Computed values

Crystal, Space group, Case, Theory, Remark, Result, experiment
Cd2AlPN4, Pmn21, -, DFT-r2SCAN, -, average volume per atom 12.1 Å³ per atom, -
B19 VPt, -, -, PET-OMAD-S (machine-learned potential), without LO-TO splitting, ω_max(Γ) 265 1/cm, -
cubic AuSn, "Pm-3m, #221", -, HISS, -, theoretical band gap 0.00 eV, "AuSn (B8_1, P63/mmc): band gap 0 eV (a metal, no gap)"
orthorhombic CsHgZn3As3, "Pmm2, #25", -, DFT-r2SCAN, -, theoretical band gap 0.00 eV, -
orthorhombic barium tetrafluorostannate, "Amm2, #38", -, DFT-r2SCAN, -, average volume per atom 19.1 Å³ per atom, -
Cd2SnSiP4, I-4, -, DFT-r2SCAN, -, E_form -0.23 eV atom⁻¹, -
tetragonal Co2PdPt5, "I4/mmm, #139", -, DFT-r2SCAN, without LO-TO splitting, ω_max(Γ) 236 1/cm, -
rhombohedral Cd4SSeTe2, "R-3m, #166", at 1.5 GPa, rev-vdW-DF2, -, N(E) within ~0.2 eV of EF 0.308 states/eV per atom, -
cubic SrCaAuP, "F-43m, #216", -, DFT-PBEsol, -, electron band mass 0.13 m0, -
cubic MoV2, "Fd-3m, #227", -, DFT-PBEsol, -, average volume per atom 13.9 Å³ per atom, -
rhombohedral Zn2Hg2STe3, "R3m, #160", -, Stillinger-Weber (force field), without LO-TO splitting, ω_max(Γ) 392 1/cm, -
rhombohedral In5Al3As4Sb4, "R3m, #160", -, DFT-PBEsol, -, average volume per atom 29.2 Å³ per atom, -